Computed values

Within GGA-PBEsol, PbSnBe2As4 (I-4) is found to have a density of states within about 0.2 eV of the Fermi energy of 0.028 states/eV per atom.
MoV4Hf (Cmmm) was studied in HISS, where its average volume per atom equals 15 A^3/atom.
Within WC, AlCu4 (R-3m) is found to have an average volume per atom of 12 A^3/atom.
CrAgLiO4 (I-4) was studied in DD-RSH-CAM, where its calculated electronic band gap equals 4.1 eV.
Within LDA, Zn2Hg2CdSe5 (R3m) is found to have an average volume per atom of 26 A^3/atom.
CuAu3 (I4/mmm) was studied in HSE06, where its elastic stiffness coefficient c13 equals 126.3 GPa, its elastic stiffness coefficient c33 equals 170.2 GPa, its elastic stiffness coefficient c44 equals 39.46 GPa and its VRH Poisson's ratio equals 0.418.
Within GGA-PBEsol, NiPdCo2Fe4 (P4mm) (uniaxially strained by +2% along [110]) is found to have a density of states within about 0.2 eV of the Fermi energy of 0.981 states/eV per atom, a spin polarization near the Fermi level of -70.24 % and a maximum local spin moment of 2.838 μ_B.
Within r²SCAN, Mn5Ir (Amm2) is found to have a calculated density of 11.60 g/cm^3, a mean NN distance of 2.448 Å, a length of lattice vector a of 4.011 Å, a lattice parameter b of 2.556 Å, a lattice parameter c of 13.04 Å and an average of the 12 shortest interatomic distances from the Ir site of 2.541 Å.
Within HISS, LuRuZn4 (F-43m) is found to have an average volume per atom of 15 A^3/atom.
Within LDA, WVB4 (Pmmm) (uniaxially strained by +2% along [100]) is found to have a calculated electronic band gap of 0.0 eV.
A two-dimensional (2D) nanosheet of ordered SnSe0.75Te0.25 was studied in GGA-PBEsol, where its E_vac − E_VBM equals 4.1 eV.
AlIn3ScN5 (Imm2) (biaxially strained by +3% in the (001) plane) was studied in r²SCAN+SOC, where its average volume per atom equals 14 A^3/atom.
TaMnNi5Rh (Pmmm) (-1.6% uniaxial strain along [010]) was studied in PBEsol+DMFT, where its maximum long-time d-shell magnetic moment in the paramagnetic phase equals 3.638 μ_B and its largest unscreened (instantaneous) d-shell local moment equals 3.782 μ_B.
Within GGA-PBEsol, MgPbS2 (I-42d) is found to have a reciprocal of the direction-averaged inverse hole effective mass of 0.764 m0.
TaBaO3 (Pm-3m) was studied in r²SCAN, where its density of states within about 0.2 eV of the Fermi energy equals 0.236 states/eV per atom.
Al2BAs3 (Imm2) (+1.5% [001]/[100] shear strain) was studied in HSE06, where its calculated electronic band gap equals 1.4 eV.
Within r²SCAN, TaAuGa2 (P4/mmm) is found to have a θ_D from the mean sound velocity of 247.9 K.
Mg2Hg2SSe3 (P3m1) (on the lattice of Mg2Cd2SSe3) was studied in HSE12, where its calculated lowest direct band-gap energy E_dir equals 1.295 eV.
Within RS-DDH, SnZnGeO5 (C2/c) is found to have a calculated lowest direct band-gap energy E_dir of 4.587 eV.
Mg2NCl (magnesium nitride chloride) (P-6m2) was studied in rev-vdW-DF2, where its density of states within about 0.4 eV of the Fermi energy equals 0.722 states/eV per atom.
K3AsP2 (C2/c) was studied in GGA-PBEsol, where its average volume per atom equals 32 A^3/atom.
Al7P2As3Bi2 (R3m) (+1.6% biaxial strain in the (0001) plane) was studied in GGA-PBEsol, where its density of states within about 0.4 eV of the Fermi energy equals 0.082 states/eV per atom, its E_strained − E_unstrained equals 4.890 meV per atom and its mean in-plane stress σ_∥ (positive = tensile) equals 1.993 GPa.
Al3Fe5 (Immm) was studied in PET-OMat-S (machine-learned potential), where its bulk modulus equals 138 GPa.
Within SOGGA11, trigonal iron thiogallate (ferromagnetic) is found to have a magnetic moment per atom of 0.6 μ_B/atom.
MoIr3Pt2 (C2/m) was studied in MACE-MPA-0 (machine-learned potential) (remark: without LO-TO splitting), where its highest Γ-point phonon frequency equals 171 cm^-1.
RhCsS2 (R-3m) was studied in r²SCAN, where its bulk modulus equals 70 GPa.
Within PET-MAD-S 1.6 (machine-learned potential), Cd3BeZn2Se6 (P3m1) is found to have an E_f of -0.8 eV per atom.
Within PET-OMAD-S (machine-learned potential), Al4GaBSb6 (P3m1) is found to have an elastic stiffness coefficient c44 of 26.00 GPa, a VRH Poisson's ratio of 0.275, an empirical-model Hv of 4.347 GPa, a longitudinal wave velocity of the polycrystalline aggregate of 4.445 km/s, a speed of sound (shear waves, polycrystal) of 2.476 km/s and a θ_D from the mean sound velocity of 273.4 K.
Within r²SCAN, Zn3Pd5 (Cmmm) (biaxially strained by -1.5% in the (010) plane) is found to have a longest center-to-vertex distance in the Pd coordination polyhedron of 3.000 Å and a strain along the (010) plane normal of 1.768 %.
Within r²SCAN, MoCdF6 (R-3) is found to have a magnetic moment per atom of 0.2 μ_B/atom.
Within rMS-RPBEl, K2SI3Br3 (Fmm2) (biaxially strained by +2.4% in the (001) plane) (remark: doubtful) is found to have a reciprocal of the direction-averaged inverse hole effective mass of 0.914 m0.
Sn8Rh4LaCa3 (Cm) was studied in GGA-PBEsol, where its density of states within about 0.4 eV of the Fermi energy equals 0.413 states/eV per atom.